| Crystal | Symmetry | System | Functional | Remark | Result |
|---|---|---|---|---|---|
| Ag2BeGeS4 | I-4 | S vacancy | r²SCAN with HSE06 band edges | - | zero-phonon line for electron capture in charge state +2 1.76 eV; structural relaxation energy after a defect of charge +2 captures an electron 0.67 eV; mean energy of the phonons coupled to electron capture by a center of charge +2 31 meV; lower bound on the electron–phonon coupling strength (Huang–Rhys S) for electron capture at defect charge +2 21.5; classical barrier height E_b for radiationless electron capture at defect charge +2 0.44 eV; E_em (radiative e⁻ capture, initial charge +2) 1.09 eV |
| tetragonal zirconium dioxide | - | Rh atom occupying a Zr lattice site (RhZr) | r²SCAN with HSE06 band edges | further charges may be stable | zero-phonon line for electron capture in charge state 0 2.96 eV; structural relaxation energy after a defect of charge 0 captures an electron 0.86 eV; mean energy of the phonons coupled to electron capture by a center of charge 0 77 meV; lower bound on the electron–phonon coupling strength (Huang–Rhys S) for electron capture at defect charge 0 11.2; classical barrier height E_b for radiationless electron capture at defect charge 0 1.28 eV; E_em (radiative e⁻ capture, initial charge 0) 2.10 eV |
| Ba14Li5Na11N6(100) surface | #216 | outermost layer 2 Na, subsurface 2 Li | r²SCAN | - | vacuum work function 2.63 eV |
| YAG (Y3Al5O12) | Ia-3d | La on Al's site, site 16a at 0 0 0, in the growth that favours it most | r²SCAN with HSE06 band edges | further charges may be stable | defect formation energy at the valence band maximum (q = +1) 2.12 eV; defect formation energy at the valence band maximum (q = 0) 3.08 eV |
| pyrite-type GeN2 | - | Si atom occupying a N lattice site (SiN) | r²SCAN with HSE06 band edges | - | acceptor ionization energy (0/-) 1.09 eV; transition level ε(0/-) measured down from the CBM 2.77 eV |
| SnHfS3 | #62 | Hf self-interstitial (Hf_{i}) | r²SCAN+rVV10 with HSE06 band edges | further charges may be stable | unpaired electron number in the q = +4 state 0.00; unpaired electron number in the q = +3 state 1; unpaired electron number in the q = +1 state 1 |
| yttrium orthovanadate | #63 | Co atom occupying an Y lattice site (Co_{Y}) | HSE06 | - | transition level ε(2+/+) measured from the VBM 0.10 eV; transition level ε(2+/+) measured down from the CBM 4.78 eV; transition level ε(+/0) measured from the VBM 0.34 eV; donor ionization energy (+/0) 4.54 eV; acceptor ionization energy (0/-) 1.97 eV; transition level ε(0/-) measured down from the CBM 2.91 eV |
| Cr2NiSe4(100) surface | #12 | outermost layer a half-occupied layer of Ni, subsurface Se | r²SCAN | - | vacuum work function 5.11 eV |